Simulation summary

Within DFT (r2SCAN), LaIrPF (P4/nmm) is found to have an absorption cross section per unit volume of a small sphere in water from 400 to 700 nm of 11 μm²/μm³ and an absorption cross section per unit volume of a small sphere in water from 700 to 1350 nm of 3.9 μm²/μm³.
Within DFT (r2SCAN), Bi1 Rh1 Sc1 (F$\bar{4}$3m, no. 216) is found to have an absorption cross section per unit volume of a small sphere in water from 400 to 700 nm of 8.8 μm²/μm³ and an absorption cross section per unit volume of a small sphere in water from 700 to 1350 nm of 12 μm²/μm³.
Within DFT (r2SCAN), Hf4CuAlN2 (P-6m2) is found to have an absorption cross section per unit volume of a small sphere in water from 400 to 700 nm of 15 μm²/μm³ and an absorption cross section per unit volume of a small sphere in water from 700 to 1350 nm of 4.4 μm²/μm³.
B2 Mn1 Ta2 (Immm, no. 71) was studied in DFT (r2SCAN), where its absorption cross section per unit volume of a small sphere in water from 400 to 700 nm equals 14 μm²/μm³ and its absorption cross section per unit volume of a small sphere in water from 700 to 1350 nm equals 4.5 μm²/μm³.
Within DFT (r2SCAN), Mo1 Ta2 Ti1 (P4/mmm, no. 123) is found to have an absorption cross section per unit volume of a small sphere in water from 400 to 700 nm of 13 μm²/μm³ and an absorption cross section per unit volume of a small sphere in water from 700 to 1350 nm of 5.1 μm²/μm³.
Fe2 Hf1 Sc1 (Fm$\bar{3}$m, no. 225) was studied in DFT (r2SCAN), where its absorption cross section per unit volume of a small sphere in water from 400 to 700 nm equals 15 μm²/μm³ and its absorption cross section per unit volume of a small sphere in water from 700 to 1350 nm equals 4.2 μm²/μm³.
Within DFT (r2SCAN), ScZn3 (P63/mmc) is found to have an absorption cross section per unit volume of a small sphere in water from 400 to 700 nm of 20 μm²/μm³ and an absorption cross section per unit volume of a small sphere in water from 700 to 1350 nm of 4.3 μm²/μm³.
Nb8 W1 (I4/mmm, no. 139) was studied in DFT (r2SCAN), where its absorption cross section per unit volume of a small sphere in water from 400 to 700 nm equals 12 μm²/μm³ and its absorption cross section per unit volume of a small sphere in water from 700 to 1350 nm equals 4.7 μm²/μm³.
Within r2SCAN+U, Cu1 Fe3 O12 Sr4 (Im$\bar{3}$m, no. 229) is found to have an absorption cross section per unit volume of a small sphere in water from 400 to 700 nm of 19 μm²/μm³ and an absorption cross section per unit volume of a small sphere in water from 700 to 1350 nm of 20 μm²/μm³.
Sc6Pd5Cu (Immm) was studied in DFT (r2SCAN), where its absorption cross section per unit volume of a small sphere in water from 400 to 700 nm equals 31 μm²/μm³ and its absorption cross section per unit volume of a small sphere in water from 700 to 1350 nm equals 6.4 μm²/μm³.
Ba3 Cd1 O9 Te2 (P$\bar{3}$m1, no. 164) was studied in DFT (r2SCAN), where its absorption cross section per unit volume of a small sphere in water from 400 to 700 nm equals 7.0 μm²/μm³ and its absorption cross section per unit volume of a small sphere in water from 700 to 1350 nm equals 18 μm²/μm³.
Li1 Se5 Y4 (I4/m, no. 87) was studied in DFT (r2SCAN), where its absorption cross section per unit volume of a small sphere in water from 400 to 700 nm equals 23 μm²/μm³ and its absorption cross section per unit volume of a small sphere in water from 700 to 1350 nm equals 21 μm²/μm³.
Within DFT (r2SCAN), RuSn4 (I4/mmm) is found to have an absorption cross section per unit volume of a small sphere in water from 400 to 700 nm of 10 μm²/μm³ and an absorption cross section per unit volume of a small sphere in water from 700 to 1350 nm of 6.4 μm²/μm³.
Nb3GaSi (Cmmm) was studied in DFT (r2SCAN), where its absorption cross section per unit volume of a small sphere in water from 400 to 700 nm equals 12 μm²/μm³ and its absorption cross section per unit volume of a small sphere in water from 700 to 1350 nm equals 4.9 μm²/μm³.
Within DFT (r2SCAN), HfZrSi4 (Amm2) is found to have an absorption cross section per unit volume of a small sphere in water from 400 to 700 nm of 9.8 μm²/μm³ and an absorption cross section per unit volume of a small sphere in water from 700 to 1350 nm of 4.1 μm²/μm³.
C2 Co1 La1 (P4$_1$, no. 76) was studied in DFT (r2SCAN), where its absorption cross section per unit volume of a small sphere in water from 400 to 700 nm equals 15 μm²/μm³ and its absorption cross section per unit volume of a small sphere in water from 700 to 1350 nm equals 3.6 μm²/μm³.